Q: What does PBEsol on r²SCAN geometries give for the Li_{Si} defect in Ti3SiC2 (P63/mmc) (remark: not checked against measurements)?
A: The solution energy of Li relative to bulk Li and bulk Si is 1.72 eV.

Q: What does PBEsol on rescaled r²SCAN geometries give for one O atom captured by the C monovacancy in W2C (P-31m) (lowest-energy C site, O coordinated by 4 W and 2 C, vacancy formation energy included, O from H2O releasing H2, C referenced to the pure element) (remark: not checked against measurements)?
A: The dissolution energy neglecting zero-point vibrations is 1.68 eV and the solution energy including r2SCAN zero-point energy is 1.50 eV.